Simulation summary

SiC [F-43m], extrinsic stacking fault on (111) by PBEsol on r²SCAN geometries (remark: not checked against measurements) -> planar fault energy -23.4 mJ/m²
GaP [F4̄3m, #216], intrinsic stacking fault on (111), 3% tensile strain normal to the plane, including the work done against the constant normal stress by PBEsol on r²SCAN geometries (remark: not checked against measurements) -> planar fault energy 25.9 mJ/m²